Crystal, Case, Method, Remark, Molecular desorption activation energy from the local Arrhenius slope at 250 °C [eV], "lg(k_des/s⁻¹), molecular desorption, T = 150 °C", "lg(k_des/s⁻¹), molecular desorption, T = 250 °C", "lg(k_des/s⁻¹), molecular desorption, T = 350 °C", "lg(k_des/s⁻¹), molecular desorption, T = 450 °C"
"hydroxylated m-HfO₂(1̄11) (2.3 terminal OH/nm², 2.3 bridging OH/nm²)", "tricarbonyl(2,3-dimethylbutadiene)ruthenium adsorbed, surface cell area 1.31 nm²", transition-state theory on ωB97M-V//r²SCAN+rVV10, not checked against measurements, 0.99, 7.0, 9.3, 10.9, 11.9